Simulation summary

## Sr5CaPb3 [Imm2]
hybrid DFT (HSE06) results
calculated band gap: 0.81 eV

## GaSiSe [R-3m, No. 166]
r²SCAN+rVV10 results
ΔHf: -0.45 eV/atom

## HgIBr (mercuric bromoiodide) [Cmc2_1, No. 36]
G₀W₀@r²SCAN (with r²SCAN's spin-orbit coupling added) results
calculated G0W0+SOC direct band gap: 3.42 eV
calculated difference between the direct and fundamental band gaps (G0W0+SOC): 0.00 eV

## FeIrSeCl5 [P-1, No. 2]
r²SCAN+U+rVV10 results
mass density: 4.41 g cm⁻³
decomposition energy (negative if stable): 53 meV per atom

## inverse spinel dimagnesium titanate [Imma, No. 74]
r²SCAN+U results
magnetic moment: 0.00 μ_B/atom

## pyrite-type silicon diphosphide
DFT (r2SCAN) results
ΔHf: -0.14 eV/atom

## LiNiBr3 [R3c, No. 161]
r²SCAN+U+rVV10 results
ΔHf: -1.03 eV/atom

## TlCd4AsSe4 [Imm2]
r²SCAN+rVV10 results
magnetic moment: 0.00 μ_B/atom

## MgAl3TiN5 [P3m1, No. 156]
hybrid DFT (HSE06) results
volume per atom: 10.6 Å³ per atom

## Ti9S10 [P-6m2, No. 187]
DFT-PBE results
magnetic moment: 0.07 μ_B/atom

## TlCu4Br5 [P-4m2, No. 115]
r²SCAN+rVV10 results
mass density: 5.98 g cm⁻³
atomisation energy per atom: 3.07 eV/atom

## Pd5Bi [Cmme, No. 67]
DFT (r2SCAN) results
volume per atom: 16.4 Å³ per atom

## Y3NiZn3Si2 [P-62m, No. 189]
DFT (r2SCAN) results
magnetic moment: 0.00 μ_B/atom

## calcite-type iron(III) borate [R-3c, No. 167]
r²SCAN+U results
mean Li half-cell voltage on discharge to 1.5 V: 2.14 V
specific capacity Q for Li at potentials ≥ 1.5 V: 701 mAh/g
volume change on Li uptake down to 1.5 V: 60 %
maximum relative contribution of iron reduction to the capacity: 100 %

## Fe2O3 (diiron trioxide) [C2/m, No. 12], transition: Curie
r²SCAN+U fit to orders results
Curie–Weiss temperature ΘCW from exchange parameters fitted to magnetic orderings: -1353 K
lab value: Fe2O3 (hematite, R-3c): Curie-Weiss temperature -2940 K

## Sr(PF6)2 (strontium hexafluorophosphate) [P-4m2, No. 115]
r²SCAN+rVV10 results
volume per atom: 13.6 Å³ per atom

## hexagonal gadolinium sesquioxide
r²SCAN+rVV10 results
ΔHf: -3.76 eV/atom
lab value: Gd2O3 (Ia-3): formation enthalpy -1839 kJ/mol

## MgGaBO4 [I-4, No. 82]
DFT (r2SCAN) results
volume per atom: 10.6 Å³ per atom

## Ta3S4 [P6_3/mmc, No. 194]
r²SCAN+rVV10 results
magnetic moment: 0.00 μ_B/atom

## Tl2AgFeF6 [Fm-3m]
DFT (r2SCAN) results
magnetic moment: 0.00 μ_B/atom

## Tl2HgSe4 [Cmc2_1, No. 36]
DFT (r2SCAN) results
ΔHf: -0.26 eV/atom

## RbPd2AuS4 [Cmmm, No. 65]
r²SCAN+rVV10 results
volume per atom: 26.8 Å³ per atom

## CsYTe2 [P6_3/mmc, No. 194]
G0W0 with spin-orbit coupling results
calculated band gap: 2.36 eV

## LiZnVO4 (lithium zinc vanadate) [Cmcm, No. 63]
hybrid DFT (HSE06) results
calculated band gap: 4.49 eV